First-principles data

1. Sn3Si2 (space group Cm), biaxially strained by -1% in the (001) plane: GFN1-xTB (tight binding) E_strain 1.461 meV per atom, avg. in-plane stress (+ = tension) -0.833 GPa